Simulation summary

According to HSE06, Hg2WO4 [C2/c, No. 15] has a calculated energy band gap of 2.98 eV.
At the HSE06 level, Ge3As2Te6 [Cm] shows a calculated energy band gap of 0.57 eV.
According to HSE06, BeCN2 [Cc, No. 9] has a calculated energy band gap of 3.33 eV.
According to r2SCAN, PbSn2O5 [Pbam, No. 55] has a calculated energy band gap of 1.96 eV.
According to r2SCAN, Sc4Ti3O12 [R3m, No. 160] has a calculated energy band gap of 2.79 eV.
According to r2SCAN, Si8C7 [C222, No. 21] has a calculated energy band gap of 1.29 eV.
According to HSE06+D3, Si6Sb3As [Pm] has a calculated energy band gap of 0.40 eV.
According to r2SCAN, CdHfF6 [Fm-3m, No. 225] has a calculated energy band gap of 6.67 eV.
At the HSE06 level, Na2GeS3 [Cmc21, No. 36] shows a calculated energy band gap of 3.57 eV.
At the HSE06 level, Sn4O7 [P2/m, No. 10] shows a calculated energy band gap of 1.00 eV.
According to r2SCAN, Rb3KBi4O12 [P4/mmm, No. 123] has a calculated energy band gap of 0.00 eV.
At the HSE06 level, Ag2ZnSiTe4 [I-4, No. 82] shows a calculated energy band gap of 1.53 eV.
At the DD-RSH-CAM with spin-orbit coupling level, Be2TeSe [I-42d, No. 122] shows a calculated energy band gap of 3.05 eV.
According to an optimally tuned hybrid with spin-orbit coupling, InAl2F7 [Pmc21, No. 26] has a calculated energy band gap of 3.31 eV.
According to HSE06, TeSe5 [P1] has a calculated energy band gap of 1.62 eV.
According to HSE06, Na2AgBi [Cmcm, No. 63] has a calculated energy band gap of 0.82 eV.